Calculated properties

According to ωB97X-D3(BJ), the ligand-exchange pathway from SiHCl3 + SiH3N(CH3)2 to SiHCl2N(CH3)2 + SiH3Cl in the gas phase has a length of the first reactant's silicon–chlorine bond undergoing reaction of 2.03 angstrom, a MBO(Si–Cl) for the reacting bond in the first reactant of 1.22, a Hirshfeld charge of Si in the first reactant of 0.35 e, a length of the silicon–nitrogen bond that reacts in the second reactant of 1.72 angstrom, a Mayer bond order of the reacting Si-N bond in the second reactant of 1.11 and a Hirshfeld partial charge on the Si atom of the second reactant of 0.34 e.
According to r²SCAN, a Ga atom (bonded to 5 O; 2.44 Å from the defect) at interstitial H (charge +1; as a hydroxyl; nearest metals Zn at 2.4 Å, Zn at 2.4 Å, Zn at 2.4 Å, Ga at 2.4 Å and In at 2.7 Å) in low-density a-InGaZnO4 (ρ = 5.53 g/cm³) (remark: not checked against measurements; a learned potential made the glass; without the cell's charged background, about 0.2 eV higher per unit of positive charge; with the core hole its sign may differ) has a Ga 1s binding energy shift without final-state effects, relative to the Ga average in the defect-free film of 0.03 eV and a defect-induced initial-state shift in the Ga 1s binding energy of the same atom of 0.38 eV.
At the PBE0-D3(BJ)/SMD//B3LYP-D4 level, aqueous-phase scission of the zirconium–oxygen bond in Zr(OH)3-OZr(OH)3 (a molecular model for ZrO2) by the H2PO4⁻ ion (1 M etchant, 3 more waters treated explicitly, bond from the metal to the incoming group forms first) (remark: this method missed its lab check; includes the metal's uptake of water; the metal may hold too few waters; forms with a further bridge, which can be much lower, were left out) shows a G_rel of the reactant complex (RC) at 25 °C, with the infinitely separated reactants set to zero of -44.7 kJ/mol, a Gibbs free energy of the first transition state (Zr-O bond formation) relative to the separated reactants at 25 °C of -28.0 kJ/mol, a Gibbs free energy at 25 °C of intermediate Int1 (after the metal binds a new ligand other than water, before bond cleavage) referenced to the infinitely separated reactants of -92.9 kJ/mol, a G_rel of the 2nd TS (H transfer, 25 °C, reference: reactants at infinite separation) of -61.6 kJ/mol, a relative Gibbs energy ΔG of INT2 (bond uncleaved, incoming non-water group bound to the metal, 25 °C, separated reactants as zero) of -82.2 kJ/mol and a G(TS3, Zr-O forming) − G(separated reactants) at 25 °C of -79.1 kJ/mol.
At the optB88-vdW//rev-vdW-DF2 level, AlH(N(CH3)2)2 adsorbed on Al/Co-terminated CoAl(110) (remark: the same calculation in rev-vdW-DF2 missed its lab check; some starts fell apart, so it may be short-lived) shows an adsorption energy ΔE_ads (exothermic negative) of -3.28 eV and a formation energy relative to Al(s), CH4(g), NH3(g) and H2(g) of 0.10 eV.